DFT results

Ag1 Au5 In2 (I4/mmm, no. 139) by SevenNet-0 (machine-learned potential) → max. Γ phonon freq. (computed cell) 123.4 cm⁻¹
S3 Se3 Sn2 Zr1 (P3m1, no. 156), +1.5% uniaxial strain along [11-20] by r²SCAN+D3(BJ)-ATM → volume per atom 24.9 Å^3/atom